{"formula": "orthorhombic Au2ZnAl2", "sg": "Pmmn", "xc": "r²SCAN", "mean atomic volume [Å3/atom]": 17}
{"formula": "Rb4Au2SbBi", "sg": "Amm2", "case": "neutral Sb-on-Bi antisite, 32-atom cell", "xc": "r²SCAN", "average outward displacement of the defect's nearest neighbors [Å]": -0.063, "largest displacement magnitude among host-lattice atoms [Å]": 0.065}
{"formula": "BaPt2In", "sg": "P63/mmc", "case": "(10-10) surface, 12.0 Å film", "xc": "HSE06", "remark": "doubtful: it includes the strain energy of another functional's geometry", "surface energy γ [J/m²]": 1.2}
{"formula": "Mn2CoPd2Ni3", "sg": "Pmm2", "xc": "r²SCAN", "lattice parameter along the a axis [Å]": 3.630, "b-axis lattice constant [Å]": 3.720, "lattice parameter c [Å]": 7.465}
{"formula": "monoclinic MgCd3S3Se", "sg": "Cm", "xc": "sX-LDA", "calculated largest E_g near the Fermi energy [eV]": 1.820, "calculated occupied-unoccupied gap [eV]": 1.820}
{"formula": "NbW3S2Se6", "sg": "Imm2", "xc": "LDA", "DOS within ~0.4 eV of E_F [states/eV per atom]": 0.347}
{"formula": "tetragonal RhAl8", "sg": "I4/mmm", "case": "(100) surface, 4.2 Å film", "xc": "PBEsol+DMFT", "largest lasting magnetic moment of any d shell in the paramagnetic regime [Bohr magnetons]": 0.085, "largest instantaneous d-shell moment m_inst [Bohr magnetons]": 1.150, "quasiparticle mass enhancement": 1.023}
{"formula": "elpasolite K2NaCrF6", "case": "(110) surface, 8.8 Å film", "xc": "HISS", "E_vac − E_CBM [eV]": 1.8}